Calculated properties

compound	space group	system	theory	result
hexagonal ScMo2CN2(0001)	P63/mmc	-	PET-MAD, on a structure that it relaxed and DFT didn't	MLIP adsorption energy E_ads of C at the MLIP-relaxed geometry 3.26 eV
pyrite-type platinum diphosphide(100)	Pa-3	-	PET-MAD, on a structure that it relaxed and DFT didn't	MLIP adsorption energy E_ads of C at the MLIP-relaxed geometry 2.94 eV; E_ads(CH3) from MLIP relaxation -0.75 eV; carbon adsorption energy minus CH3 adsorption energy, relaxed and evaluated with a machine-learning interatomic potential 3.70 eV
cubic MgPdAs(111)	F-43m	-	learned potential, on a structure that it relaxed and DFT didn't	MLIP adsorption energy E_ads of C at the MLIP-relaxed geometry 3.52 eV; E_ads(CH3) from MLIP relaxation 0.10 eV; carbon adsorption energy minus CH3 adsorption energy, relaxed and evaluated with a machine-learning interatomic potential 3.43 eV
Rh2Cu	P-3m1	(0001) surface	PET-MAD, on a structure that it relaxed and DFT didn't	MLIP adsorption energy E_ads of C at the MLIP-relaxed geometry 3.65 eV; E_ads(CH3) from MLIP relaxation 0.52 eV; carbon adsorption energy minus CH3 adsorption energy, relaxed and evaluated with a machine-learning interatomic potential 3.13 eV
orthorhombic Pt2InSb(001)	Pmmn	-	PET-MAD, on a structure that it relaxed and DFT didn't	MLIP adsorption energy E_ads of C at the MLIP-relaxed geometry 3.78 eV; E_ads(CH3) from MLIP relaxation 0.54 eV; carbon adsorption energy minus CH3 adsorption energy, relaxed and evaluated with a machine-learning interatomic potential 3.24 eV
cubic SmPd2Pb(110)	Fm-3m	-	learned potential, on a structure that it relaxed and DFT didn't	MLIP adsorption energy E_ads of C at the MLIP-relaxed geometry 2.97 eV; E_ads(CH3) from MLIP relaxation 0.56 eV; carbon adsorption energy minus CH3 adsorption energy, relaxed and evaluated with a machine-learning interatomic potential 2.42 eV
ScPt2In	Fm-3m	(110) surface	learned potential, on a structure that it relaxed and DFT didn't	MLIP adsorption energy E_ads of C at the MLIP-relaxed geometry 2.48 eV; E_ads(CH3) from MLIP relaxation 0.62 eV; carbon adsorption energy minus CH3 adsorption energy, relaxed and evaluated with a machine-learning interatomic potential 1.86 eV
orthorhombic V3GeC(130)	Cmcm	-	learned potential, on a structure that it relaxed and DFT didn't	MLIP adsorption energy E_ads of C at the MLIP-relaxed geometry 1.94 eV
PrPt4B	P6/mmm	(0001) surface	learned potential, on a structure that it relaxed and DFT didn't	MLIP adsorption energy E_ads of C at the MLIP-relaxed geometry 2.20 eV; E_ads(CH3) from MLIP relaxation 0.12 eV; carbon adsorption energy minus CH3 adsorption energy, relaxed and evaluated with a machine-learning interatomic potential 2.07 eV
orthorhombic LaRu2C2(111)	Fddd	-	learned potential, on a structure that it relaxed and DFT didn't	MLIP adsorption energy E_ads of C at the MLIP-relaxed geometry 1.95 eV; MLIP adsorption energy E_ads of O at the MLIP-relaxed geometry -0.53 eV; ΔE_ads(C*) − ΔE_ads(O*) (MLFF energies, MLFF-optimised structures) 2.48 eV
tetragonal PdPbBi2(001)	P4/nmm	-	learned potential, on a structure that it relaxed and DFT didn't	MLIP adsorption energy E_ads of C at the MLIP-relaxed geometry 5.12 eV; E_ads(CH3) from MLIP relaxation 0.89 eV; carbon adsorption energy minus CH3 adsorption energy, relaxed and evaluated with a machine-learning interatomic potential 4.24 eV
MgPt2In	Fm-3m	(110) surface	PET-MAD, on a structure that it relaxed and DFT didn't	MLIP adsorption energy E_ads of C at the MLIP-relaxed geometry 2.71 eV; E_ads(CH3) from MLIP relaxation 0.75 eV; carbon adsorption energy minus CH3 adsorption energy, relaxed and evaluated with a machine-learning interatomic potential 1.97 eV
Pd2Ga3	P-3m1	(01-11) surface	PET-MAD, on a structure that it relaxed and DFT didn't	MLIP adsorption energy E_ads of C at the MLIP-relaxed geometry 3.80 eV; E_ads(CH3) from MLIP relaxation 0.41 eV; carbon adsorption energy minus CH3 adsorption energy, relaxed and evaluated with a machine-learning interatomic potential 3.39 eV
CsCl-type PdIn(110)	-	-	learned potential, on a structure that it relaxed and DFT didn't	MLIP adsorption energy E_ads of C at the MLIP-relaxed geometry 4.47 eV; E_ads(CH3) from MLIP relaxation 1.14 eV; carbon adsorption energy minus CH3 adsorption energy, relaxed and evaluated with a machine-learning interatomic potential 3.32 eV
tetragonal NdRh2Ge2(001)	I4/mmm	-	learned potential, on a structure that it relaxed and DFT didn't	MLIP adsorption energy E_ads of C at the MLIP-relaxed geometry 3.61 eV; E_ads(CH3) from MLIP relaxation 0.59 eV; carbon adsorption energy minus CH3 adsorption energy, relaxed and evaluated with a machine-learning interatomic potential 3.01 eV
MoFeP2	P63/mmc	(0001) surface	learned potential, on a structure that it relaxed and DFT didn't	MLIP adsorption energy E_ads of C at the MLIP-relaxed geometry 1.80 eV; MLIP adsorption energy E_ads of O at the MLIP-relaxed geometry -0.71 eV; ΔE_ads(C*) − ΔE_ads(O*) (MLFF energies, MLFF-optimised structures) 2.51 eV
tetragonal Pd6InPo(001)	P4/mmm	-	PET-MAD, on a structure that it relaxed and DFT didn't	MLIP adsorption energy E_ads of C at the MLIP-relaxed geometry 1.37 eV; E_ads(CO) from MLIP relaxation -1.94 eV; carbon adsorption energy minus CO adsorption energy, relaxed and evaluated with a machine-learning interatomic potential 3.31 eV
hexagonal WNi2P3(10-13)	P-6m2	-	learned potential, on a structure that it relaxed and DFT didn't	MLIP adsorption energy E_ads of C at the MLIP-relaxed geometry 1.89 eV; MLIP adsorption energy E_ads of O at the MLIP-relaxed geometry -0.46 eV; ΔE_ads(C*) − ΔE_ads(O*) (MLFF energies, MLFF-optimised structures) 2.34 eV
orthorhombic LaRu2B2(111)	Fddd	-	PET-MAD, on a structure that it relaxed and DFT didn't	MLIP adsorption energy E_ads of C at the MLIP-relaxed geometry 1.93 eV
orthorhombic ErNiGe2(131)	Cmcm	-	PET-MAD, on a structure that it relaxed and DFT didn't	MLIP adsorption energy E_ads of C at the MLIP-relaxed geometry 3.10 eV; E_ads(CH3) from MLIP relaxation 0.14 eV; carbon adsorption energy minus CH3 adsorption energy, relaxed and evaluated with a machine-learning interatomic potential 2.96 eV
tetragonal PrNiAs2(110)	P42/mmc	-	learned potential, on a structure that it relaxed and DFT didn't	MLIP adsorption energy E_ads of C at the MLIP-relaxed geometry 3.14 eV; E_ads(CH3) from MLIP relaxation 0.88 eV; carbon adsorption energy minus CH3 adsorption energy, relaxed and evaluated with a machine-learning interatomic potential 2.26 eV
cubic PdAsSe(100)	P213	-	learned potential, on a structure that it relaxed and DFT didn't	MLIP adsorption energy E_ads of C at the MLIP-relaxed geometry 4.41 eV; E_ads(CH3) from MLIP relaxation 0.23 eV; carbon adsorption energy minus CH3 adsorption energy, relaxed and evaluated with a machine-learning interatomic potential 4.18 eV
RhGe	Pnma	(011) surface	PET-MAD, on a structure that it relaxed and DFT didn't	MLIP adsorption energy E_ads of C at the MLIP-relaxed geometry 3.46 eV; E_ads(CH3) from MLIP relaxation 0.22 eV; carbon adsorption energy minus CH3 adsorption energy, relaxed and evaluated with a machine-learning interatomic potential 3.24 eV
orthorhombic LuIrGa(210)	Pnma	-	learned potential, on a structure that it relaxed and DFT didn't	MLIP adsorption energy E_ads of C at the MLIP-relaxed geometry 2.89 eV; MLIP adsorption energy E_ads of O at the MLIP-relaxed geometry -1.03 eV; ΔE_ads(C*) − ΔE_ads(O*) (MLFF energies, MLFF-optimised structures) 3.92 eV